rhombohedral Rh-Ir-Pd compound Rh4Ir2Pd (R-3m, No. 166); r2SCAN; unscreened plasma energy of free electrons: 7.73 eV; least unscreened plasma energy over polarisations: 6.29 eV; lowest plasmon: 8.71 eV; plasmonic quality −ε1/ε2 at 633 nm: 1.1; sunlight absorbed by an opaque piece: 17 %; daylight through a 10 nm film: 11 %
tetragonal Ni11Ge2Te4 (P4mm, No. 99); r2SCAN+rVV10; formation energy: -0.22 eV/atom
orthorhombic thallium beryllium manganese telluride TlBeMnTe3 (Cmcm, No. 63); r2SCAN+rVV10; field gradient Vzz (Tl): 2.14 ×10²¹ V/m²; field gradient's asymmetry (Tl): 0.94; field gradient Vzz (Be): 0.12 ×10²¹ V/m²; field gradient's asymmetry (Be): 1; quadrupole coupling size (Be): 0.147 MHz; highest NQR line (Be): 0.085 MHz
orthorhombic ordered Cs0.75Na0.25Pb (Cmcm, No. 63); r2SCAN shifted to the HSE06 gap; calculated onset above band gap: 0.22 eV; onset of direct absorption at 10 per μm: 1.24 eV; direct absorption at 589 nm: 38 per μm; efficiency of an ideal solar cell 0.5 μm thick by direct absorption: 24.3 %